Simulation summary

crystal & symmetry & method & remark & formation energy referenced to the P-3m1 phases of NbSe2 and NbS2 [meV/atom] \\
\hline
ordered NbSe0.75S1.25 & Cm & DFT (LDA) & doubtful: it includes the strain energy of another functional's geometry & 0.453 \\